DFT results

1. NbW₂Mo(110) (F4̄3m), 9.0 Å thick layer: DFT-r2SCAN mean nearest-neighbour (NN) spacing 2.683 Å, separation of the film's two opposite outermost atomic planes 6.797 Å, minimum distance between any two atoms 2.645 Å
2. Lu2BiO2, (101) film, about 7 Å thick (on the ordered crystal's own axes), with La for the outermost Lu: DFT-PBEsol mean nearest-neighbour (NN) spacing 2.400 Å, distance between the outermost atomic planes 6.014 Å, d_NN between a substituted site and the rest of the film 2.213 Å
3. GeSiC (I41md), (110) surface, 14.2 Å film: DFT-r2SCAN mean nearest-neighbour (NN) spacing 1.924 Å, separation of the film's two opposite outermost atomic planes 13.40 Å, minimum distance between any two atoms 1.747 Å
4. MgBe2Te3 (Cc), (010) surface, 6.3 Å film: DFT-HSE06 mean nearest-neighbour (NN) spacing 2.434 Å, separation of the film's two opposite outermost atomic planes 4.308 Å, minimum distance between any two atoms 2.347 Å
5. TiWO₅(010) (Cm), 3.8 Å thick layer: DFT-HSE06 mean nearest-neighbour (NN) spacing 1.757 Å, separation of the film's two opposite outermost atomic planes 3.070 Å, minimum distance between any two atoms 1.687 Å
6. β1-Ni₃Si(311), 4.2 Å thick layer: DFT-r2SCAN mean nearest-neighbour (NN) spacing 2.239 Å, separation of the film's two opposite outermost atomic planes 3.181 Å, minimum distance between any two atoms 2.221 Å
7. Sr₈N₄O(001) (F4̄3m), 5.4 Å thick layer: DFT-r2SCAN mean nearest-neighbour (NN) spacing 2.475 Å, separation of the film's two opposite outermost atomic planes 2.705 Å, minimum distance between any two atoms 2.443 Å
8. NiTa2O6 (P42/mnm), (001) surface, 9.0 Å film: DFT-HSE06 mean nearest-neighbour (NN) spacing 1.875 Å, separation of the film's two opposite outermost atomic planes 8.393 Å, minimum distance between any two atoms 1.853 Å
9. InGaPAs(100) (Pmm2), 10.1 Å thick layer: DFT-HSE06 mean nearest-neighbour (NN) spacing 2.461 Å, separation of the film's two opposite outermost atomic planes 8.996 Å, minimum distance between any two atoms 2.328 Å
10. GaTaO4 (Pbcn), (010) surface, 5.8 Å film: DFT-HSE06 mean nearest-neighbour (NN) spacing 1.857 Å, separation of the film's two opposite outermost atomic planes 4.450 Å, minimum distance between any two atoms 1.838 Å
11. Sc₃Ir₂Ga₄(100) (C2/m), 8.5 Å thick layer: DFT-r2SCAN mean nearest-neighbour (NN) spacing 2.610 Å, separation of the film's two opposite outermost atomic planes 8.020 Å, minimum distance between any two atoms 2.481 Å
12. MgScNi(110) (P4/mmm), 9.0 Å thick layer: DFT-r2SCAN mean nearest-neighbour (NN) spacing 2.637 Å, separation of the film's two opposite outermost atomic planes 6.961 Å, minimum distance between any two atoms 2.448 Å